Calculated properties

Task: estimate the r2SCAN+U fit to orders result for MnFeF₅ (No. 5) (transition: Curie).
Answer: θCW (fit to energies of magnetic configurations) -458 K and spin-wave bandwidth (total-energy mapping method) 49 meV

Q: What does r2SCAN+U fit to orders give for Li₂VO₂F (No. 12) (transition: Néel)?
A: The θCW (fit to energies of magnetic configurations) is -205 K, the spin-wave bandwidth (total-energy mapping method) is 135 meV and the magnon velocity from energy mapping is 27.1 km/s.

Q: What does r2SCAN+U fit to orders give for NaNiBO₃ (No. 198) (transition: Néel)?
A: The θCW (fit to energies of magnetic configurations) is -270 K.

Q: What does r2SCAN+rVV10 fit to orders give for MgVO₂ (No. 164) (transition: Néel)?
A: The θCW (fit to energies of magnetic configurations) is -2471 K.